Calculated properties

Calculations on Si-site Ni in 3C-SiC (in its lowest form at each charge) with DD-r2SCAN (remark: not checked against measurements) yield a ΔV$_{rel}$ (q = -1, E$_{F}$ = E$_{V}$) of 3.1 Å3, a relaxation volume of the defect with charge -1, electron chemical potential at the CBM of 3.4 Å3, a rate of change of the formation energy with equibiaxial tensile strain in (001), charge -1, Fermi level at the top of the valence band of -61 meV/% and a dE_f/dε (uniaxial stress ∥ [110], tensile ε > 0, q = -1, E$_{F}$ = E$_{VBM}$) of -32 meV/%.
Calculations on interstitial Ru in α-Al2O3 in R-3c (net spin 2 μB at charge +4 and 1 μB at charge +3) with HSE06 (remark: the same atoms are lower as another defect; it has rearranged away from the named sites; an unsure charge correction; such barriers missed their lab check, and real ones can be far lower) yield an E$_{b}$,p (classical, CC diagram, q = +3 before capture) of 0.00 eV and a Marcus barrier for valence-band hole capture by the +3 charge state of 0.00 eV.
With r2SCAN+rVV10//rev-vdW-DF2, we obtain for CH$_{2}$NH$_{2}$* → CHNH$_{2}$* + H* on the Si-terminated TaSi$_{2}$(10$\bar{1}$2) surface (remark: not checked against measurements; the surface itself rearranges) a ΔE$_{rxn}$ (species adsorbed separately) of 0.37 eV.
Calculations on In-site Co in bixbyite In$_{2}$O$_{3}$ in Ia$\bar{3}$, #206 (in its lowest form at each charge) with DD-r2SCAN (remark: the supercell may bias an open shell's anisotropy; not checked against measurements) yield a lowest eigenvalue of the elastic dipole tensor in charge state +1, with the Fermi level at the VBM (positive for lattice expansion) of -14.7 eV, an elastic dipole P$_{mid}$ (intermediate eigenvalue, positive for outward expansion of the crystal), charge +1, E$_{F}$ = VBM of -14.7 eV and a most positive principal value of the elastic dipole tensor for charge state +1, Fermi level pinned at the VBM (positive for an expansive defect) of -11.1 eV.
Calculations on Co(PF$_{3}$)* → Co* + PF$_{3}$* on the Co/Si-terminated CoSi(100) surface with harmonic transition-state theory on r2SCAN+rVV10//rev-vdW-DF2 (remark: the same calculation in rev-vdW-DF2 missed its lab check on barriers; the energy of spin polarization is rev-vdW-DF2's; may be too high, as its change with spin is borrowed; the slab's lower magnetic state isn't used) yield a log10 of the forward rate coefficient in s⁻¹ at 200 °C of 5.8, a log10 of the forward rate coefficient in s⁻¹ at 300 °C of 7.0, a log10 of the forward rate coefficient in s⁻¹ at 400 °C of 7.9 and a log10 of the site-normalized backward rate constant in s⁻¹ at unit coverages, 300 °C of 8.1.
With r2SCAN+rVV10//rev-vdW-DF2, we obtain for CH3C(CH2)CH3 adsorbed on Mo(110) (remark: the same calculation in rev-vdW-DF2 missed its lab check on binding energies) a ΔG of adsorption at 200 °C and a pressure of 10 Pa, harmonic adsorbate model of -0.55 eV, a ΔG of adsorption at 300 °C and a pressure of 10 Pa, harmonic adsorbate model of -0.28 eV and a ΔG of adsorption at 400 °C and a pressure of 10 Pa, harmonic adsorbate model of 0.00 eV.
With PBEsol + dilute-defect thermodynamics, we obtain for Si on La's site in LaSi2 in I41/amd (remark: not checked against measurements) an Arrhenius formation energy at 300 °C at exact stoichiometry of 1.15 eV, an apparent activation energy of defect formation at 300 °C for a 0.2 at.% La excess of 4.24 eV and an apparent activation energy of defect formation at 300 °C for a 0.2 at.% Si excess of 0.00 eV.
Calculations on the P21/c monoclinic phase of HfO$_{2}$ with C dopants occupying 3.12% of cation sites (stress-free, one quasi-random Hf31CO64 cell) with PBEsol (remark: not checked against measurements) yield an energy difference from the polar Pca2_1 phase, E − E(Pca2_1) of -62.1 meV per formula unit.
Calculations on an O atom (bonded to 2 In, 1 Ga and 1 Zn; 3.63 Å from the defect) at an O vacancy (charge +2; the missing O was bonded to 3 In and 1 Zn; nearest metals In at 2.1 Å, Zn at 2.2 Å, In at 2.4 Å, In at 2.9 Å and Ga at 3.0 Å) in non-crystalline InGaZnO$_{4}$ with HSE06 on r2SCAN geometries (remark: such values missed their lab check; a learned potential made the glass) yield a ¹⁷O NMR quadrupolar coupling parameter C_Q of 1.96 MHz.
With r2SCAN+rVV10, we obtain for an unsupported 6-cation-layer (100) slab cleaved from ferroelectric o-HfO$_{2}$ (Pca21) (polar axis c, with 1 HF taken up on each face per 25 Å² cell) (remark: not checked against measurements) a mean cation Bader charge Q$_{B}$ in cation layer 1 from the surface, averaged over the upper and lower faces of 2.66 e, a mean cation Bader charge Q$_{B}$ in cation layer 2 from the surface, averaged over the upper and lower faces of 2.66 e and a mean cation Bader charge Q$_{B}$ in cation layer 3 from the surface, averaged over the upper and lower faces of 2.66 e.
Calculations on one tungsten atom on an unsupported 1T-phase TiS$_{2}$ monolayer with one sulfur vacancy on the upper side with r2SCAN+rVV10 (remark: not checked against measurements; a lower path may be missing; a trap on the path costs more to leave; from below, a trap on the path costs more to leave; the highest hop lies on one face, not in the crossing) yield a through-layer migration barrier for an atom landing on the upper face, relative to its landing site of 0.82 eV and a bottom-to-top penetration barrier (E$_{b}$) from the as-landed adsorbed state of 1.33 eV.
Calculations on the reaction RuCp2 → C10H9Ru* + H* (by C-H scission; RuCp2 = bis(cyclopentadienyl)ruthenium) at a full inhibitor layer of 3-hexyne (bound by hexyne → C6H9* + ½ H2; 3.2 per nm²) on pristine Ru(0001) (1.57 nm² cell) with r2SCAN+rVV10 (remark: the inhibitors move aside, over an unknown barrier) yield a TS bond length of the reacting C–H pair of 1.43 Å, a TS bond length of the reacting H–Ru pair of 1.65 Å and a TS bond length of the reacting C–Ru pair of 2.29 Å.
Calculations on Zr_In at the (111) intrinsic stacking fault in InP in F$\bar{4}$3m, #216 (charge +1) with r2SCAN (VASP) (remark: not checked against measurements; uncertain by about 0.005 eV from the potential step across the fault) yield a dopant segregation energy at the site closest to the fault plane, taken from the side of the polar fault with the lower dopant energy, negative values meaning segregation is favored of -0.069 eV.
Calculations on the intermediate in the aqueous cleavage of the Si-C bond of Si(OH)3-CH2SiH3 (a cluster model of SiC or SiCO) by HF (1 further explicit water, etchant at 1 mol/L, dissociative path; at this point: with the bond broken and nothing in its place) with ωB97M-V/SMD//B3LYP-D4 yield an IAO-derived charge of the silicon center of 1.89 e and an IAO charge q(C) of the leaving atom of -0.89 e.
With r2SCAN+rVV10, we obtain for SiH$_{3}$(NiPr$_{2}$) adsorbed on α-cristobalite SiO$_{2}$(101) with 4.9 × 10¹⁴ single silanols per cm² (coverage 0.61 per nm², intact) an adsorbate net charge from Bader analysis of 0.09 e and a vacuum level shift upon adsorption of -0.49 eV.
Calculations on an O atom (bonded to 4 Ga; 2.97 Å from the defect) at an O vacancy (charge +2; the missing O was bonded to 3 Ga; nearest metals Ga at 2.3 Å, Ga at 2.4 Å, Ga at 2.7 Å, Ga at 3.0 Å and Ga at 3.3 Å) in non-crystalline Ga$_{2}$O$_{3}$ with HSE06 on r2SCAN geometries (remark: such values missed their lab check; a learned potential made the glass; the sign means little, as η is near 1) yield a ¹⁷O NMR quadrupolar coupling parameter C_Q of 3.85 MHz.